First-principles data

* ordered GaP$_{0.2}$As$_{0.8}$ (space group Cm, No. 8), neutral P antisite on the As site (P$_\text{As}$) (site 2 of 2), 30-atom cell: HSE06@PBE theoretical widest gap near the Fermi level 1.544 eV, theoretical gap between filled and empty levels 1.544 eV; vs experimental value: GaP0.2As0.8 (alloy, F-43m): band gap = 1.67 eV (polycrystal, 1e+17 carriers per cm³, 300 K, direct, electroreflectance)
* ordered AlP$_{0.2}$As$_{0.8}$ (space group I-4, No. 82), neutral As antisite on the Al site (As$_\text{Al}$) (next to 3 As and 1 P), 30-atom cell: DFT (LDA) theoretical widest gap near the Fermi level 0.747 eV, theoretical gap between filled and empty levels 0.510 eV
* silicon dioxide (space group P6$_3$22, No. 182), Sb on the Si site (Sb$_\text{Si}$), 25% Sb: hybrid DFT (HSE06) theoretical widest gap near the Fermi level 2.688 eV, theoretical gap between filled and empty levels 1.266 eV, net spin moment of the cell 1 μB, largest spin moment on one atom 0.249 μB; vs experimental value: undoped SiO2 (amorphous, fused silica): band gap = 9.0 eV (298 K)
* ordered AlTe$_{0.5}$Se$_{0.5}$, neutral Se antisite on the Te site (Se$_\text{Te}$) in a sheet, 36-atom cell: DFT (PBEsol) theoretical widest gap near the Fermi level 1.612 eV, theoretical gap between filled and empty levels 1.612 eV
* t-hafnium dioxide: DFT (LDA) theoretical widest gap near the Fermi level 4.643 eV, theoretical gap between filled and empty levels 4.643 eV; vs experimental value: HfO2 (monoclinic, P21/c): band gap = 5.7 eV
* Sn2SeS3 (space group P-3m1), neutral Se-on-Sn antisite (next to 4 S and 2 Se), 36-atom cell: HSE06@PBE theoretical widest gap near the Fermi level 1.830 eV, theoretical gap between filled and empty levels 1.830 eV
* InAl$_2$N$_3$ (space group P6$_3$mc, No. 186), O on the N site (O$_\text{N}$) (next to 1 Al and 3 In), 1 in 18: hybrid DFT (HSE06) (remark: doubtful: the moment doesn't fit the electron count, so bands are partly filled on this k-mesh) theoretical widest gap near the Fermi level 1.204 eV, theoretical gap between filled and empty levels 0.000 eV, net spin moment of the cell 0.778 μB, largest spin moment on one atom 0.086 μB
* InGa$_2$P$_3$ (space group P6$_3$mc, No. 186), neutral In antisite on the Ga site (In$_\text{Ga}$) (site 2 of 2), 36-atom cell: HSE06@PBE theoretical widest gap near the Fermi level 1.676 eV, theoretical gap between filled and empty levels 1.676 eV
* ScB3O6 (space group C2), Pb substituting for Sc, 1 in 4: optB86b-vdW theoretical widest gap near the Fermi level 3.117 eV, theoretical gap between filled and empty levels 0.160 eV
* Ga$_2$BiSe$_4$ (space group P4/nnc, No. 126): PBE0 theoretical widest gap near the Fermi level 3.496 eV, theoretical gap between filled and empty levels 3.496 eV
* Pb$_2$CdS$_2$Se (space group P-3m1, No. 164), neutral S monovacancy (V$_\text{S}$), 24-atom cell: DFT (PBE) theoretical widest gap near the Fermi level 0.412 eV, theoretical gap between filled and empty levels 0.070 eV
* CaCd$_2$C$_3$N$_6$ (space group C2/m, No. 12), O on the N site (O$_\text{N}$) (site 1 of 2), 5.56% O: rev-vdW-DF2 theoretical widest gap near the Fermi level 2.219 eV, theoretical gap between filled and empty levels 0.000 eV